At the PBEsol level, a neutral O interstitial defect in In5AlSb6 (space group Pmm2, orthorhombic) (simulation box of 24 atoms) shows a largest displacement magnitude among host-lattice atoms of 0.597 angstrom.
According to PBE0@PBE, B2AlN3 (space group I-4m2, tetragonal) has a calculated bandgap of 5.3 eV.